Computed values

When the (110) Fe2CoPd surface [P4/mmm] (d_slab = 7.8 Å) is calculated with WC, the mean density of states in a window of roughly ±0.2 eV centred on EF is 0.855 states/eV per atom, the spin polarization ratio near the Fermi energy is -56.89 % and the largest on-site spin moment is 3.009 μ_B.
When the (100) Au2Cu2InSn surface [I4mm] (d_slab = 6.0 Å) is calculated with GGA-PBEsol, the mean density of states in a window of roughly ±0.2 eV centred on EF is 0.445 states/eV per atom.
When tetragonal MoSi2 is calculated with rVV10, the mean density of states in a window of roughly ±0.2 eV centred on EF is 0.085 states/eV per atom.
We ran PW91 on the (10-10) ZrTi2N3 surface [P-3m1] (d_slab = 8.0 Å) and found that its mean density of states in a window of roughly ±0.2 eV centred on EF is 0.533 states/eV per atom.
When the (001) surface of CoPdSi2 [P21] (9.2 Å film) is calculated with LDA, the mean density of states in a window of roughly ±0.2 eV centred on EF is 0.562 states/eV per atom.
When Mg3Au [P6_3/mmc] is calculated with GGA-PBE, the mean density of states in a window of roughly ±0.2 eV centred on EF is 0.293 states/eV per atom.
When Mn [Fm-3m] is calculated with GGA-PBE (remark: doubtful), the mean density of states in a window of roughly ±0.2 eV centred on EF is 1.514 states/eV per atom and the Fermi-surface average of vF is 3.940 10⁵ m/s.
We ran revPBE+D3(BJ) on the (111) SrBi3 surface [Pm-3m] (d_slab = 8.6 Å) and found that its mean density of states in a window of roughly ±0.2 eV centred on EF is 0.608 states/eV per atom.
When the (110) surface of LaNiSi [I41md] (5.8 Å film) is calculated with r²SCAN, the mean density of states in a window of roughly ±0.2 eV centred on EF is 0.753 states/eV per atom.
When a 2D sheet of Hf2ZrSe4Te2 [C2/m] (2-layer) is calculated with PBE+D3(BJ) (remark: doubtful), the mean density of states in a window of roughly ±0.2 eV centred on EF is 0.152 states/eV per atom.
We ran GGA-PBEsol on the (0001) LuAl3 surface [P6_3/mmc] (d_slab = 4.6 Å) (remark: doubtful) and found that its mean density of states in a window of roughly ±0.2 eV centred on EF is 0.735 states/eV per atom.
When the (010) surface of WMoC [Pna21] (12.2 Å film) is calculated with GGA-PBE, the mean density of states in a window of roughly ±0.2 eV centred on EF is 0.589 states/eV per atom.
We ran r²SCAN on the (001) MnP-type NiSi surface [Pnma] (d_slab = 8.4 Å) and found that its mean density of states in a window of roughly ±0.2 eV centred on EF is 0.442 states/eV per atom.
We ran GGA-PBEsol on PdNiSi2 [P2_1/m] and found that its mean density of states in a window of roughly ±0.2 eV centred on EF is 0.310 states/eV per atom.
We ran GGA-PBE on the (010) HfTaSi surface [Amm2] (d_slab = 5.3 Å) and found that its mean density of states in a window of roughly ±0.2 eV centred on EF is 0.658 states/eV per atom.
We ran PW91 on the (110) surface of Nb2RhGa [Pmmm] (4.6 Å film) and found that its mean density of states in a window of roughly ±0.2 eV centred on EF is 1.139 states/eV per atom.
We ran GGA-PBE on the (110) L10 NiZn surface [P4/mmm] (d_slab = 3.8 Å) (remark: doubtful) and found that its mean density of states in a window of roughly ±0.2 eV centred on EF is 0.530 states/eV per atom.
When C40 TaSi2 is calculated with GGA-PBE, the mean density of states in a window of roughly ±0.2 eV centred on EF is 0.357 states/eV per atom.
We ran LDA on the (100) surface of NbW3C4 [Imm2] (7.4 Å film) and found that its mean density of states in a window of roughly ±0.2 eV centred on EF is 0.579 states/eV per atom.
When the (010) surface of TaNb2N3 [Cm] (5.9 Å film) is calculated with r²SCAN, the mean density of states in a window of roughly ±0.2 eV centred on EF is 0.587 states/eV per atom.
When the (10-10) delta-Al3Ni2 surface (d_slab = 7.0 Å) is calculated with GGA-PBE (remark: doubtful: the k-mesh, or the interpolation on it, may be too coarse), the mean density of states in a window of roughly ±0.2 eV centred on EF is 0.394 states/eV per atom.
We ran GGA-PBE on the (110) Na3Pb2 surface [C2/m] (d_slab = 15.2 Å) (remark: doubtful) and found that its mean density of states in a window of roughly ±0.2 eV centred on EF is 0.495 states/eV per atom.
When Fe3Co [Pmma] is calculated with LDA, the mean density of states in a window of roughly ±0.2 eV centred on EF is 0.840 states/eV per atom, the spin polarization ratio near the Fermi energy is 13.13 % and the largest on-site spin moment is 2.552 μ_B.
We ran PW91 on the (100) CuAs2 surface [Pnnm] (d_slab = 4.7 Å) and found that its mean density of states in a window of roughly ±0.2 eV centred on EF is 0.696 states/eV per atom.